With DFT (PBEsol), we obtain for BaLaTe$_{2}$ [No. 12] a cell volume per atom of 36.4 A^3/atom. Calculations on BaBSe$_{3}$ [No. 1] with SevenNet-0 (machine-learned potential) yield a K$_{0}$ of 16 GPa. Calculations on ScPd$_{5}$P [No. 123] with hybrid DFT (HSE06) yield a theoretical bandgap of 0.00 eV. Calculations on MgRuGe$_{2}$O$_{6}$ [No. 12] with MVS yield a density of states within about 0.2 eV of the Fermi energy of 0.106 states/eV per atom. Calculations on Hf$_{2}$MoN$_{3}$ [No. 71] with DFT (PBEsol) yield a K$_{0}$ of 300 GPa. Calculations on BaGa$_{3}$Si [No. 107] with MS2 (remark: doubtful: it includes the strain energy of another functional's geometry) yield a formation enthalpy of -0.35 eV atom⁻¹. Calculations on Pt$_{3}$Ge$_{2}$ [No. 63] with DFT-LDA yield a density of states within about 0.4 eV of the Fermi energy of 0.393 states/eV per atom. With PET-OMat-S (machine-learned potential), we obtain for Mg$_{2}$Zn$_{5}$S$_{7}$ [No. 160] an elastic stiffness constant C$_{44}$ of 23.32 GPa, a VRH Poisson's ratio of 0.308, a polycrystalline longitudinal elastic wave velocity v$_{l}$ of 5.505 km/s, a polycrystalline transverse sound velocity of 2.900 km/s and a Debye temperature Θ$_{D}$ from the average sound velocity of 349.8 K.